DFT results

With r2SCAN, we obtain for Li6Tc3N6HF2 (space group P63/mcm) a magnetic moment per atom of 0.0 μB/atom.

Calculations on Sc3ZrN (space group P21/m) with r2SCAN (remark: the magnetic order is undecided) yield a magnetic moment per atom of 0.0 μB/atom.

With r²SCAN+rVV10, we obtain for ZnInTe (space group Imm2) a magnetic moment per atom of 0.0 μB/atom.

Calculations on LaYHfSe5 (space group Pmc21) with r²SCAN+rVV10 yield a magnetic moment per atom of 0.0 μB/atom.

Calculations on MoFe3Al6Si2 (space group P4/nmm) with r2SCAN yield a magnetic moment per atom of 0.0 μB/atom.

With r2SCAN, we obtain for LiBe2H3(BH4)2 (space group I-4) a magnetic moment per atom of 0.0 μB/atom.

Calculations on LaCuSiTe4 (space group Cmm2) with r²SCAN+rVV10 yield a magnetic moment per atom of 0.0 μB/atom.

Calculations on ThFeSi3 (space group I4mm) with r2SCAN yield a magnetic moment per atom of 0.0 μB/atom.

With r2SCAN, we obtain for YIn2N3 (space group P-3m1) a magnetic moment per atom of 0.0 μB/atom.

With r2SCAN, we obtain for V3Fe4Ga (space group Im-3m) a magnetic moment per atom of 0.7 μB/atom.

With r2SCAN, we obtain for PbPtO3 (space group Fd-3m) a magnetic moment per atom of 0.0 μB/atom.

Calculations on beta-NaFeO2-type ZnGeN2 with HSE06 yield a magnetic moment per atom of 0.0 μB/atom.

Calculations on Hf2SnO6 (space group P42/mnm) with r²SCAN+rVV10 yield a magnetic moment per atom of 0.0 μB/atom.

With SCAN, we obtain for Cs4BaI6 (space group R-3c) a magnetic moment per atom of 0.0 μB/atom.

Calculations on In2C (space group P-1) with r2SCAN yield a magnetic moment per atom of 0.0 μB/atom.

With r²SCAN+rVV10, we obtain for Bi2Sb2TeSe5 (space group P21/m) a magnetic moment per atom of 0.0 μB/atom.